Simulation summary

When the (0001) surface of 4Hc-TaSe2 (P63mc) is calculated with vdW-DF-cx, the surface formation energy is 0.21 J/m².

When the (110) surface of BiIrSe (P213) is calculated with r2SCAN, the surface formation energy is 1.16 J/m².

We ran r2SCAN on Ba2Fe2OS2F2 (114) (I4/mmm) and found that its surface formation energy is 0.58 J/m².

When the (110) surface of Sr8Pd23HfO32 (I-4m2) is calculated with r2SCAN, the surface formation energy is 1.53 J/m².

We ran PBEsol on the (210) surface of CoPd3Si8 (Pm-3m) (no spin) and found that its surface formation energy is 1.26 J/m².

We ran r2SCAN on stannite-type CuZn2GaS4 (101) and found that its surface formation energy is 0.64 J/m².

When the (110) surface of LiPdBi (F-43m) is calculated with r2SCAN, the surface formation energy is 0.68 J/m².

We ran r2SCAN on Dy3Sb5O12 (211) (I-43m) and found that its surface formation energy is 0.90 J/m².